Calculations on laitakarite (Bi4Se3) in R-3m (+1.6% biaxial strain in the (0001) plane, other dimensions held) with GFN1-xTB (tight binding) yield an energy relative to the unstrained structure of 7.286 meV atom⁻¹ and an average in-plane stress (σxx + σyy)/2 (tensile > 0) of 2.534 GPa. With optB88-vdW, we obtain for GeBi2Te4 in R-3m, rhombohedral (-3% (0001) biaxial strain) an energy relative to the unstrained structure of 14.64 meV atom⁻¹ and an average in-plane stress (σxx + σyy)/2 (tensile > 0) of -2.227 GPa. Calculations on Al3NPAs in P3m1, trigonal (uniaxially strained by -0.75% along [0001]) with PBE yield an energy relative to the unstrained structure of 0.440 meV atom⁻¹ and an applied uniaxial stress (σ > 0 for tension) of -1.012 GPa. Calculations on BN in Fmm2 (+2% uniaxial strain along [010]) with GFN1-xTB (tight binding) yield an energy relative to the unstrained structure of 0.112 meV atom⁻¹ and an applied uniaxial stress (σ > 0 for tension) of 0.184 GPa. With PET-MAD-S 1.6+D3(BJ) (machine-learned potential), we obtain for Al2TaNbO8 in Cm, monoclinic (-1% (001) biaxial strain) an energy relative to the unstrained structure of 2.285 meV atom⁻¹ and an average in-plane stress (σxx + σyy)/2 (tensile > 0) of -3.121 GPa. Calculations on In4TeSe2S in R3m (-0.75% biaxial strain in the (0001) plane) with MACE-MPA-0+D3(BJ) (machine-learned potential) yield an energy relative to the unstrained structure of 0.755 meV atom⁻¹ and an average in-plane stress (σxx + σyy)/2 (tensile > 0) of -0.542 GPa. Calculations on InGaAlAs3 in P3m1, trigonal (-3% (0001) biaxial strain) with MACE-MPA-0 (machine-learned potential) yield an energy relative to the unstrained structure of 19.96 meV atom⁻¹ and an average in-plane stress (σxx + σyy)/2 (tensile > 0) of -4.362 GPa. With PBE, we obtain for PbTiSb2 in R3m, rhombohedral (uniaxially strained by -1.2% along [0001]) an energy relative to the unstrained structure of 0.273 meV atom⁻¹ and an applied uniaxial stress (σ > 0 for tension) of -0.167 GPa.